Computed values

PBEsol predicts that Ni(Pt) (site 3 of 3) in tetragonal Pt5Au (P4/mmm, tetragonal) (doped with 20% nickel) (remark: doubtful) has a net μ_spin per cell of 1.398 μ_B.
rev-vdW-DF2 gives Sb(Ge) in monoclinic SnGeO3 (P21/c, monoclinic) (substituted fraction x = 1/8) (remark: doubtful) a net μ_spin per cell of 0.287 μ_B and a maximum atom-resolved spin moment of 0.044 μ_B.